First-principles data

D019 La3Al, relaxed using the r2SCAN functional
functional: DFT (PBEsol)
⟨vF⟩: 3.49 ×10⁵ m/s